At the PBEsol level, AuSnAs (space group P3m1) shows a lowest optical-branch frequency at the BZ center (negative for an imaginary mode) of 96.67 1/cm.